crystal  symmetry  system  method  result
Ta2AsP  Imm2  under uniaxial strain of +4.5% in the [010] direction, other dimensions fixed  PBE  ΔE vs. the undeformed cell 30.30 meV/atom; uniaxial stress (+ tensile, − compressive) 12.44 GPa; mean Fermi velocity ⟨vF⟩ 3.747 10⁵ m/s
Sc3AlO6  Cm  -  PBEsol  CBM effective mass 1.43 m₀